Computed values

freestanding HfO2 membrane with (111) faces and 3 cation layers, derived from the polar oIII polymorph (Pca2_1), polar axis: c, substitution: O → 2 F, substitutions per face per cell: 4, cell area: 45 Å², face labels: by as-cut polarization; PBEsol on r2SCAN+rVV10 geometries (remark: not checked against measurements; the film left that phase as it relaxed, and what it became depends on the search); surface excess energy per unit area, averaged over the top and bottom surfaces and referenced to the crystal and free HF and H2O at 0 K: -0.856 J m-2; E_rel w.r.t. bulk monoclinic P21/c, HF(g) and H2O(g) at 0 K: -340.0 meV per cation; reaction energy ΔEr of the pristine film with HF, releasing H2O, per O replaced by 2 F (negative if favourable): -1.543 eV; vacuum level on the side the polarization points toward minus that on the opposite side: 0.39 eV
freestanding ZrO2 membrane with (111) faces and 5 cation layers, derived from the polar oIII polymorph (Pca2_1), polar axis: c, biaxial strain: +3%, adsorbates: none; r2SCAN+rVV10 (remark: not checked against measurements; includes the effect of the field from its faces' net charge); slab excess energy over the equally strained bulk, divided by the combined area of both faces: 1.590 J m-2; total energy minus that of the strain-free bulk P21/c structure: 576.3 meV per cation
freestanding Hf0.5Zr0.5O2 membrane with (001) faces and 4 cation layers, derived from the polar oIII polymorph (Pca2_1), c is the polar axis, cation planes alternate between Hf and Zr, top and bottom surfaces each gain 2 H2O per cell (26 Å²), face names follow the as-cut polarization; LDA on r2SCAN+rVV10 geometries (remark: not checked against measurements; the film left that phase as it relaxed, and what it became depends on the search); surface excess energy per unit area relative to the parent crystal and gaseous H2O at 0 K, averaged over both sides: -0.566 J m-2; energy with respect to the bulk monoclinic (P21/c) phase and isolated H2O at 0 K: -189.6 meV per cation